DFT results

r2SCAN+D3(BJ)-ATM run on chalcopyrite CuGaSe₂, uniaxial strain ∥ [100]: +1.6% finished: energy relative to the unstrained structure = 0.963 meV per atom, σ_uniaxial (tensile > 0) = 0.908 GPa
PBEsol+DMFT run on orthorhombic YTiB₄ (Immm, orthorhombic), in the YZrB₄ lattice finished: largest paramagnetic-state d-shell local moment at long times = 0.106 μB, largest instantaneous d-electron local moment = 1.546 μB, quasiparticle mass enhancement = 1.093